DFT results

We ran r²SCAN on the (010) face of TaW5Mo in #42 (11.2 Å thin film) and found that its density of states within about 0.2 eV of the Fermi level is 0.588 states/eV per atom.

We ran rev-vdW-DF2 on the (11-20) face of Sb4Te3 in #166 (10.8 Å thin film) (remark: doubtful: it includes the strain energy of another functional's geometry) and found that its surface energy is 0.56 J/m2.

We ran r2SCAN+D3(BJ)-ATM on the (11-20) face of Sn3P4 in #166 (8.2 Å thin film) and found that its ionization potential is 4.82 eV.

When the (100) face of ordered InP0.5As0.5 in #31 (10.6 Å thin film) is calculated with r²SCAN, the ionization potential is 5.23 eV.

We ran MACE-MPA-0 (machine-learned potential) on the (010) surface of W2CoNi in C2/m (8.3 Å film) and found that its surface energy is 2.57 J/m2.

We ran r2SCAN+D3(BJ) on neutral antisite gallium on the indium sublattice (site 3 of 3) in ordered In0.5Ga0.5Se0.5Te0.5 in #156 (simulation box of 36 atoms) and found that its calculated widest gap near the Fermi level is 0.341 eV and its calculated gap between filled and empty levels is 0.341 eV.

We ran SevenNet-l3i5+D3(BJ) (machine-learned potential) on Sn substituting for Si (site 1 of 4) in SiO2 in P1 (1 in 16) and found that its substitution energy is 4.77 eV.

We ran optB88-vdW on the (10-11) face of BaCaBiBr in #166 (9.0 Å thin film) and found that its ionization potential is 3.92 eV.

We ran PBEsol on a tin atom occupying a bismuth lattice site in LaGaSbBi in #4 (on 1 of 8 sublattice sites) and found that its lattice constant a is 4.372 Å, its lattice constant b is 4.421 Å, its lattice constant c is 11.70 Å, its mean distance from the doped site to its 8 nearest neighbours is 3.248 Å and its change in volume per atom is -0.551 %.

When the (001) face of CsI2Br (cesium bromodiiodide) in #62 (4.8 Å thin film) is calculated with r²SCAN, the electron affinity is 3.82 eV.

When Cr substituting for V in Mg3VO4 in Pm-3m (1 in 4) is calculated with HSE06, the calculated widest gap near the Fermi level is 2.405 eV, the calculated gap between filled and empty levels is 2.405 eV, the net spin moment of the cell is 1 μB and the largest spin moment on one atom is 3.641 μB.

We ran r2SCAN+D3(BJ)-ATM on a neutral missing magnesium atom (6-fold site) in Mg4TiSiO8 in #12 (simulation box of 28 atoms) and found that its net spin moment of the cell is 2 μB and its largest spin moment on one atom is 0.502 μB.

We ran r²SCAN on the (101) face of Hf5Fe4Cu in #123 (9.1 Å thin film) and found that its mean distance to the nearest neighbour is 2.577 Å, its distance between the film's outermost nuclei is 8.112 Å and its shortest distance between two atoms is 2.447 Å.

When the (11-20) face of La2NiCuO6 in #148 (5.4 Å thin film) is calculated with HSE06, the ionization potential is 6.93 eV.

We ran PBEsol on Al substituting for B in CsB3H3 in Fm-3m (1 in 24) and found that its substitution energy is 1.99 eV.

We ran r²SCAN on a neutral missing lead atom in AgPbBr3 in #6 (relative to the pure elements, supercell of 35 atoms) and found that its formation energy is 3.64 eV.

We ran LAK on GaSiO3 in #162 and found that its formation energy is -2.49 eV/atom.

When a boron atom occupying a zinc lattice site in wurtzite zinc selenide (on 1 of 18 sublattice sites) is calculated with r²SCAN (remark: doubtful), the substitution energy is 3.94 eV.

We ran PBEsol on Ta4CdRh11 in Amm2 (close pair) and found that its density of states within about 0.4 eV of the Fermi level is 0.555 states/eV per atom.

We ran LDA on a rhenium atom occupying a lead lattice site in altaite (lead telluride) (12.5% Re-doped) (remark: doubtful: the moment doesn't fit the electron count, so bands are partly filled on this k-mesh) and found that its net spin moment of the cell is 0.639 μB and its largest spin moment on one atom is 0.405 μB.

We ran LDA on Bi substituting for Te (site 1 of 2) in Hg5S2Te3 in F222 (1 in 9) and found that its substitution energy is 1.09 eV.

We ran PBEsol on the (10-10) face of SrCu2Sn in #194 (7.6 Å thin film) and found that its surface energy is 1.09 J/m2.

When a neutral Pt vacancy (10-fold site) in HfPtAl in P-62c (36-atom cell, from the pure elements) is calculated with HSE06 (remark: doubtful: it includes the strain energy of another functional's geometry), the formation energy is 4.56 eV.

We ran MS-B86bl on an indium atom occupying a tellurium lattice site in beta-tellurium trioxide (on 1 of 8 sublattice sites) and found that its substitution energy is 3.81 eV.